Relaxed structures from a DFT study of the aqueous cleavage of the Si-Ge bond of Si(GeH3)(OH)F-GeH3 (a cluster model of SiGe) by F⁻; 3 further explicit waters

They can include metastable forms and fragments. Learned potentials proposed many of the starting structures.

The reactants' complex (2 F, 2 Ge, 13 H, 4 O and 1 Si atoms, charge -1, singlet), relaxed in B3LYP-D4 in a continuum of water:
22
pbc="F F F"
O 0.128 0.103 2.023
Si 0.425 -1.3 1.254
F -0.926 -2.237 1.347
Ge 2.135 -2.478 2.442
Ge 0.849 -1.03 -1.094
F -1.128 1.885 0.848
O -2.85 0.642 -0.677
O 0.313 2.846 -1.105
O -1.84 2.208 -2.826
H -0.392 0.849 1.547
H 1.779 -2.616 3.938
H 3.475 -1.723 2.328
H 2.328 -3.89 1.854
H 1.43 -2.336 -1.676
H 1.884 0.092 -1.325
H -0.431 -0.682 -1.878
H -2.21 1.093 -0.063
H -2.458 -0.229 -0.84
H -0.199 2.482 -0.331
H 1.019 2.199 -1.258
H -1.035 2.489 -2.337
H -2.294 1.631 -2.173

The products' complex (2 F, 2 Ge, 13 H, 4 O and 1 Si atoms, charge -1, singlet), relaxed in B3LYP-D4 in a continuum of water:
22
pbc="F F F"
O 0.692 -0.633 -1.011
Si -0.823 0.119 -0.959
F -1.545 -1.42 -0.611
Ge -2.148 0.355 -2.944
Ge 1.895 1.883 1.978
F -0.089 1.665 -1.333
O -0.902 -2.986 1.578
O 1.708 -2.028 1.145
O -1.356 0.679 0.531
H 1.402 -0.01 -1.231
H -3.114 -0.818 -3.248
H -1.266 0.52 -4.209
H -3.028 1.631 -2.896
H 2.512 1.436 0.643
H 0.687 2.797 1.71
H 2.946 2.651 2.8
H 1.434 0.647 2.772
H -1.255 -2.463 0.83
H 1.361 -1.518 0.374
H 0.05 -2.746 1.564
H 1.919 -1.35 1.806
H -1.08 1.589 0.713

An intermediate (2 F, 2 Ge, 13 H, 4 O and 1 Si atoms, charge -1, singlet), relaxed in B3LYP-D4 in a continuum of water:
22
pbc="F F F"
O 0.414 1.146 1.147
Si -0.01 1.101 -0.499
F 1.579 0.341 -0.874
Ge 0.637 2.929 -1.916
Ge -1.167 -0.825 -1.355
F -1.534 1.831 -0.096
O 2.315 -1.907 0.585
O -0.109 -2.778 1.695
O -1.111 -0.453 2.771
H -0.615 0.192 2.21
H 0.812 2.473 -3.387
H 2.009 3.523 -1.501
H -0.36 4.115 -1.95
H -0.271 -2.045 -1.687
H -2.259 -1.335 -0.379
H -1.921 -0.481 -2.666
H 1.458 -2.209 0.964
H 2.078 -1.134 0.036
H -0.527 -1.969 2.083
H -0.686 -3.02 0.955
H 1.31 0.817 1.319
H -2.043 -0.315 2.544

An intermediate (2 F, 2 Ge, 13 H, 4 O and 1 Si atoms, charge -1, singlet), relaxed in B3LYP-D4 in a continuum of water:
22
pbc="F F F"
O 1.765 -0.491 2.25
Si 0.621 0.565 2.656
F -0.617 -0.205 3.365
Ge -0.193 2.025 0.966
Ge -1.774 -1.921 -0.139
F 1.238 1.423 3.882
O -0.664 0.399 -2.926
O 1.873 0.414 -1.861
O 1.612 -1.644 -0.053
H 1.732 -0.96 1.343
H -1.029 3.136 1.625
H -1.057 1.245 -0.031
H 1.007 2.655 0.235
H -2.704 -1.249 0.978
H -2.358 -0.988 -1.317
H -2.797 -3.117 -0.448
H -0.703 -0.068 -3.775
H -1.234 -0.128 -2.328
H 1.936 1.232 -1.343
H 0.969 0.439 -2.259
H 0.637 -1.842 -0.1
H 1.741 -0.92 -0.718
